[GW (G0W0 from PBE)] SnGeN₂ (Ima2, #46), +3% biaxial strain in the (010) plane: calculated bandgap energy = 1.65 eV
[r2SCAN] TiSiO₄ (I4₁md, #109): calculated bandgap energy = 2.04 eV
[HSE06@PBE] Ga₂B₃P₅ (Imm2, #44), -2.4% uniaxial strain along [001]: calculated bandgap energy = 1.20 eV
[HSE03] 2H-GaAgO₂ (P6₃/mmc, #194): calculated bandgap energy = 1.67 eV [observed: GaAgO2 (β, cristobalite type): band gap 2.18 eV]
[PBE] WTiO₄ (Cmmm, #65), +3% biaxial strain in the (010) plane: calculated bandgap energy = 0.00 eV
[r2SCAN] Rb₄PCl (P-6m2, #187), on the lattice of Cs4PCl: calculated bandgap energy = 0.29 eV
[r2SCAN] AuCr₂FeO₄ (C2/m, #12): calculated bandgap energy = 0.00 eV
[PBE0@PBE] YAlN₂ (P-6m2, #187): calculated bandgap energy = 2.26 eV